DFT results

LaCu₂O₄ (space group C2/c, no. 15) (start: HSE06) was studied in spin-polarised G0W0@HSE06, where its energy of the lowest unoccupied d state relative to the CBM (G0W0 on HSE06) equals 0.00 eV.

Within r²SCAN+rVV10, ordered In₀.₈₇₅Ga₀.₁₂₅P (space group F-43m, no. 216) is found to have a bulk elastic modulus of 72 GPa.

Within r²SCAN+rVV10, Hg₂Sn (0001) (space group P-3m1, no. 164) is found to have an electron work function of 4.20 eV.

Ti₃NbN₄ (space group P-3m1, no. 164) was studied in r2SCAN, where its relative width of the superconducting gap distribution on the Fermi surface in r2SCAN, with any spin-orbit coupling correction equals 54 %, its clean-limit London penetration depth (r2SCAN, with any spin-orbit correction) equals 62 nm, its intrinsic coherence length ξ0 (r²SCAN, SOC-corrected where applicable) equals 100 nm, its λ⟨ω²⟩ (r2SCAN, with any SOC correction) equals 955 meV² and its r2SCAN logarithmically averaged phonon energy ħω_log, with the spin-orbit coupling correction if any equals 34.1 meV.

Within Boltzmann transport at a constant relaxation time (r²SCAN's bands fitted to HSE06's, with spin-orbit coupling), TlSe-type InTe is found to have a CRTA Seebeck coefficient α at an n-type carrier density of 10²⁰ cm⁻³ and 300 K of -101 μV K⁻¹, a hole conductivity effective mass m*c (p = 10²⁰ cm⁻³, T = 300 K) of 0.32 m_e, a Seebeck coefficient at 300 K and a hole concentration of 10²⁰ cm⁻³ in the constant relaxation time approximation of 49 μV K⁻¹, a thermoelectric power factor (PF) anisotropy ratio, best/worst axis, with electron doping optimized for the best axis (T = 300 K) of 1.1, a p-type power factor anisotropy at 300 K (best-axis peak over worst-axis value at the same doping) of 5.9 and a Fermi surface complexity factor at 300 K for an electron concentration of 10²⁰ cm⁻³ of 4.9.

Ra₂BaNiO₄ (space group P4/nmm, no. 129) was studied in derived from displacements and Berry phases for the dielectric response (r²SCAN+U), where its lowest IR-active phonon frequency equals 31 cm⁻¹.

Cs₂Rb₄Mn₂O₅ (space group P4₂/mnm, no. 136) was studied in r²SCAN+U, where its calculated density equals 4.25 g/cm3 and its energy relative to competing phases equals 28 meV per atom.

TiNb₂SbTe₆ (space group Fmm2, no. 42) (temperature: 600, bands: hse06, doping: 21) was studied in Boltzmann transport at a constant relaxation time (r²SCAN's bands fitted to HSE06's, with spin-orbit coupling), where its thermoelectric power for 10²¹ electrons/cm³ at 600 K assuming a constant relaxation time equals -52 μV K⁻¹, its electron transport effective mass at 600 K and a carrier density of 10²¹ cm⁻³ equals 1.25 m_e, its electron complexity factor at 600 K and n = 10²¹ cm⁻³ equals 0.6, its n-type PF_max (600 K, τ = 10 fs) equals 18.6 μW/(cm K²), its n-type PF_max (best axis, 600 K, τ = 10 fs) equals 20.0 μW/(cm K²) and its thermoelectric power factor (PF) anisotropy ratio, best/worst axis, with electron doping optimized for the best axis (T = 600 K) equals 1.3.

Within r²SCAN+rVV10, rhombohedral perovskite RbGeI₃ is found to have a total magnetic moment per atom of 0.00 μB per atom.

MgBe₃Te₄ (space group Pmn2₁, no. 31) was studied in r²SCAN+rVV10, where its calculated density equals 4.66 g/cm3, its energy relative to competing phases equals 42 meV per atom and its cohesive energy equals 3.48 eV per atom.

Within HSE06, Ba₃Rh₂F₁₂ (space group Pn-3m, no. 224) is found to have a calculated energy band gap of 4.61 eV.

Fe₂HfSi (space group Fm-3m, no. 225) was studied in r2SCAN, where its calculated density equals 10.54 g/cm3, its energy relative to competing phases equals 189 meV per atom and its cohesive energy equals 5.41 eV per atom.

AlSbSe₃ (space group Cmc2₁, no. 36) was studied in DD-r²SCANH with spin-orbit coupling, where its calculated energy band gap equals 1.93 eV.

TlLaSiO₄ (space group P2₁2₁2₁, no. 19) was studied in r2SCAN, where its calculated minimum direct band gap equals 4.12 eV.

Within r²SCAN+rVV10, SnTe₂ (space group P-3m1, no. 164) is found to have a plasma frequency for light polarized along a of 2.02 eV, a plasma frequency for light polarized along b of 2.02 eV, an ωp,c of 2.48 eV and a largest principal value of the plasma frequency tensor of 2.48 eV.

ZrNbVWO10 (space group P2) (carriers: holes) was studied in HSE06 (remark: or more), where its HSE06 hole effective mass along the heaviest direction equals 50 m_e.

NaTaO2 (space group P63/mmc) was studied in r2SCAN, where its cell volume per atom equals 10.9 Å^3/atom.

Within Boltzmann equation in r²SCAN, Ca₆Sn₂NH (space group Fm-3m, no. 225) (temperature: 300) is found to have a mean κ_lat at T = 300 K obtained by solving the phonon Boltzmann equation with r2SCAN force constants of 3.79 W/m-K, a κ_lat along the lowest-conductivity axis (T = 300 K, BTE, r²SCAN) of 3.79 W/m-K, a κph anisotropy ratio (max/min, 300 K, r2SCAN-BTE) of 1.00, a r2SCAN Boltzmann-equation mean phonon linewidth relative to frequency at 300 K of 2.17 % and a r2SCAN BTE coherent share of κ_lat at 300 K of 5.75 %.

NaAgIn₂Se₄ (space group P2/c, no. 13) was studied in AMSET without the carriers' screening of phonons (r²SCAN's bands fitted to HSE06's, with spin-orbit coupling), where its POP share of the total hole scattering rate at 600 K (pure crystal) equals 95 %, its AMSET p-type PF_best/PF_worst at 600 K and the optimal doping for the best axis equals 1.7, its peak thermoelectric power factor (PF) for holes along the most favorable axis calculated with AMSET at 600 K equals 20.1 μW/(cm K²), its p-type conductivity at p = 10¹⁹ cm⁻³ and 600 K (AMSET) equals 16 S/cm and its AMSET carrier mobility at a p-type doping level of 10¹⁹ cm⁻³ and T = 600 K equals 10 cm² V⁻¹ s⁻¹.

Mg₃NiO₄ (space group Pm-3m, no. 221) (temperature: 300) was studied in Boltzmann equation in the hybrid HSE06, where its average fractional linewidth Γ/ω at T = 300 K from the HSE06 phonon BTE equals 0.92 % and its fractional contribution of the wave-like channel to κph at T = 300 K (BTE, HSE06 force constants) equals 1.66 %.

Within PBEsol, ThRh₂Zn (space group P4/mmm, no. 123) is found to have a total magnetic moment per atom of 0.00 μB per atom.

CdGe₆Te₇ (space group R3, no. 146) (temperature: 600, bands: hse06, carriers: holes, doping: 19) was studied in phonons at Γ and the response to a field (r²SCAN+rVV10), where its total (electronic + ionic) dielectric constant passed to AMSET equals 88.2 and its effective polar optical phonon energy equals 17 meV.

Fe₃Ge₄Sb₃ (space group Im-3m, no. 229) was studied in r2SCAN, where its calculated density equals 8.24 g/cm3, its energy relative to competing phases equals 253 meV per atom and its cohesive energy equals 3.49 eV per atom.

Within r2SCAN, SrPd₂Al₂ (space group I4/mmm, no. 139) is found to have a middle principal plasma frequency normalised by the highest of 1, a solar-weighted absorptance of a planar surface of 25 %, a luminous transmittance in daylight (10 nm film) of 50 %, a −Re(ε)/Im(ε) at a wavelength of 633 nm of 1.79, a reflectance R at λ = 633 nm of 78 % and a reflectivity difference ΔR between polarisations at λ = 633 nm of 0 points.

NaDyF4 (space group P1) was studied in r2SCAN, where its lattice contribution to the thermal conductivity along a at 300 K (Boltzmann transport, r2SCAN functional) equals 2.07 W/m-K, its κ_lat,b (300 K, BTE, r2SCAN) equals 2.12 W/m-K, its lattice thermal conductivity along the c axis at 300 K (BTE, r2SCAN) equals 2.08 W/m-K, its cutoff MFP giving half of the total lattice thermal conductivity at 300 K by the BTE with the r2SCAN meta-GGA equals 19.1 nm, its κL (avg., isotopically pure, 300 K, r2SCAN-BTE) equals 2.15 W/m-K and its r2SCAN BTE 4ph share of heat-carrying phonon scattering at T = 300 K equals 8.0 %.

Ba₃BiFeTi₃O₁₂ (space group R3m, no. 160) was studied in r²SCAN+U, where its calculated band gap including spin-orbit coupling equals 2.67 eV.

MgHf₂CoNi₂Sb₂As (space group P3m1, no. 156) was studied in r2SCAN, where its total magnetic moment per atom equals 0.00 μB per atom.

Dy2CdGe2 (space group P4/mbm) was studied in PBEsol, where its bulk elastic modulus equals 85 GPa.

Within r²SCAN+rVV10, Ba2AgScO4 (space group P4/mmm) is found to have a heat of formation of -2.77 eV per atom.

Cu₁₁Zn₄GeSe₁₆ (space group R3m, no. 160) was studied in r2SCAN, where its total magnetic moment per atom equals 0.00 μB per atom.

Si₂Te₃ (space group R-3m, no. 166) was studied in rev-vdW-DF2, where its cell volume per atom equals 26.2 Å^3/atom.

NaC₄ (space group Immm, no. 71) was studied in r2SCAN, where its total magnetic moment per atom equals 0.00 μB per atom.